DFT results

Co3Ni3CuSi14 (space group R3)
functional: DFT-r2SCAN
magnetic moment: 0.00 Bohr magnetons per atom

Heusler CuAuZn2 (space group Fm-3m)
functional: DFT-r2SCAN
magnetic moment: 0.00 Bohr magnetons per atom

Ni3Sb (space group Pmmn)
functional: DFT-r2SCAN
magnetic moment: 0.00 Bohr magnetons per atom

Rb6In3As5 (space group Cmce)
functional: r2SCAN+rVV10
magnetic moment: 0.00 Bohr magnetons per atom

SrPdH4 (space group C2/c)
functional: r2SCAN+rVV10
magnetic moment: 0.00 Bohr magnetons per atom

4H-Ge (space group P63/mmc)
functional: DFT-r2SCAN
magnetic moment: 0.00 Bohr magnetons per atom

ZnHfN2 (space group P3m1)
functional: DFT-r2SCAN
magnetic moment: 0.00 Bohr magnetons per atom

KHgSbTe3 (space group P21/c)
functional: DFT-r2SCAN
magnetic moment: 0.00 Bohr magnetons per atom

ordered SnTe0.5Se0.5 (space group Pmc21)
functional: r2SCAN+rVV10
magnetic moment: 0.00 Bohr magnetons per atom

SrPb4Se5 (space group P4/mmm)
functional: r2SCAN+rVV10
magnetic moment: 0.00 Bohr magnetons per atom

ThIrSb (space group Pnma)
functional: DFT-r2SCAN
magnetic moment: 0.00 Bohr magnetons per atom

Y3InTe6 (space group C2/m)
functional: DFT-r2SCAN
magnetic moment: 0.00 Bohr magnetons per atom

LiInF2 (space group I4/mcm)
functional: r2SCAN+rVV10
magnetic moment: 0.00 Bohr magnetons per atom

ordered Cs1.5Na0.5WO3S (space group P-3m1)
functional: DFT-r2SCAN
magnetic moment: 0.00 Bohr magnetons per atom

Al9Sb7Te3 (space group Imm2)
functional: r2SCAN+rVV10
magnetic moment: 0.00 Bohr magnetons per atom

ilmenite-type CuVO3 (space group R-3)
functional: DFT-HSE06
magnetic moment: 0.00 Bohr magnetons per atom

Na2ZnSn5 (space group C2)
functional: DFT-r2SCAN
magnetic moment: 0.00 Bohr magnetons per atom

Ta7Fe17Al8 (space group Fm-3m)
functional: DFT-r2SCAN
magnetic moment: 0.09 Bohr magnetons per atom

CsHgSbTe3 (space group P21/c)
functional: DFT-r2SCAN
magnetic moment: 0.00 Bohr magnetons per atom

Li2LaScCd2Sb4 (space group P-3m1)
functional: DFT-PBEsol
magnetic moment: 0.00 Bohr magnetons per atom

CaLaBC2 (space group I4mm)
functional: DFT-r2SCAN
magnetic moment: 0.00 Bohr magnetons per atom

AlSnPO6 (space group P312)
functional: HSEsol
magnetic moment: 0.00 Bohr magnetons per atom

BaZn2Se3 (space group Pmn21)
functional: r2SCAN+rVV10
magnetic moment: 0.00 Bohr magnetons per atom

TiNi4Be8 (space group I4/mmm)
functional: DFT-r2SCAN
magnetic moment: 0.00 Bohr magnetons per atom

BaPrCuS3 (space group Pnma)
functional: r2SCAN+rVV10
remark: 4f moments left out
magnetic moment: 0.00 Bohr magnetons per atom

Sc3Ru4In (space group Im-3m)
functional: DFT-r2SCAN
remark: the magnetic order is undecided
magnetic moment: 0.10 Bohr magnetons per atom

Sr4Sn2Se9 (space group Pbam)
functional: r2SCAN+rVV10
magnetic moment: 0.00 Bohr magnetons per atom

Cs2CdSiSe4 (space group Pca21)
functional: r2SCAN+rVV10
magnetic moment: 0.00 Bohr magnetons per atom

Sr2Ti2O5 (space group P42/mmc)
functional: DFT-r2SCAN
remark: the magnetic order is undecided
magnetic moment: 0.05 Bohr magnetons per atom

Sb2OSeS (space group P21/m)
functional: HSE06+D3
magnetic moment: 0.00 Bohr magnetons per atom

La6AgIn3Te14 (space group P3)
functional: DFT-r2SCAN
magnetic moment: 0.00 Bohr magnetons per atom

BeMo2O4 (space group Ima2)
functional: r2SCAN+U
magnetic moment: 0.00 Bohr magnetons per atom